Computed values

formula & symmetry & case & method & remark & result \\
\hline
(110) tetragonal CuY$_{2}$La surface & P4/mmm & slab thickness = 9.9 Å & MACE-MPA-0 (machine-learned potential) & - & surface energy 0.77 J/m^2 \\
periclase (magnesium monoxide) & - & Mg-site Rh, substituted fraction x = 1/27 & BEEF-vdW & - & net magnetic moment of the simulation cell (spin only) 1 μ_B; largest on-site spin moment 0.755 μ_B \\
triclinic Al$_{2}$CaBa$_{2}$P$_{4}$ & P$\bar{1}$ & Ca-site Lu, substituted fraction x = 1/4 & DFT-r2SCAN & - & lattice constant a 4.059 Å; unit-cell edge length b 7.578 Å; cell parameter along the c axis 7.975 Å; mean dopant-site bond length (CN = 10) 3.062 Å; atomic volume change ΔΩ/Ω$_{0}$ -1.239 % \\
rhombohedral GaInSc$_{3}$N$_{5}$ & R3m & neutral vacancy on the Sc sublattice (site 2 of 3), 40-site supercell, all Δμ = 0 relative to the elemental phases & DFT-r2SCAN & - & defect formation energy 10.32 eV \\
orthorhombic Ni$_{5}$As$_{2}$ & Ibam & - & BEEF-vdW & - & density of states within about 0.4 eV of the Fermi energy 0.659 states/eV per atom \\
Hg2Zn3Se3Te2 & Cm & - & DFT-PBEsol & without LO-TO splitting & highest Γ-point phonon frequency 210 1/cm \\
Mg3Y3IrZn2 & P-62m & - & mTASK & - & density of states within about 0.2 eV of the Fermi energy 0.872 states/eV per atom \\
cubic Na$_{4}$HF$_{3}$ & Pm$\bar{3}$m & Na-site Ca (next to 4 F and 2 H), substituted fraction x = 1/16 & r²SCAN+D3(BJ)-ATM & - & substitutional energy 1.70 eV \\
D019 WIr3 & P63/mmc & Mn substituting for W, 16.7% Mn & DFT-PBEsol & - & density of states within about 0.4 eV of the Fermi energy 0.581 states/eV per atom; spin polarisation near the Fermi level 18.25 %; net magnetic moment of the simulation cell (spin only) 3.569 μ_B; largest on-site spin moment 3.251 μ_B \\
tetragonal Ga$_{2}$ScY$_{2}$ & P4/mbm & Ga-site In, substituted fraction x = 1/12 & DFT-r2SCAN & - & density of states within about 0.4 eV of the Fermi energy 0.880 states/eV per atom \\
orthorhombic SnNb & Cmcm & - & DFT-PBEsol & - & average volume per atom 20.1 Å³ per atom \\
rhombohedral Ir$_{3}$Fe$_{2}$ & R$\bar{3}$m & - & DFT-r2SCAN & - & average volume per atom 13.5 Å³ per atom \\
Ti3Co4Al & P4/mmm & Zn substituting for Al, 1 in 4 & DFT-PBEsol & - & density of states within about 0.4 eV of the Fermi energy 0.870 states/eV per atom; spin polarisation near the Fermi level 18.13 %; net magnetic moment of the simulation cell (spin only) 8.741 μ_B; largest on-site spin moment 0.653 μ_B \\
hexagonal RhTiAs & P$\bar{6}$2m & - & OFR2 & - & density of states within about 0.2 eV of the Fermi energy 0.588 states/eV per atom \\
(100) orthorhombic CuY$_{2}$Se surface & Cmcm & slab thickness = 11.6 Å & DFT-HSE06 & - & calculated band-gap energy 0.00 eV \\
Al2GaPAs2 & Imm2 & (010) surface, 11.9 Å film & DFT (LDA) & - & ionization potential (IP) 5.44 eV \\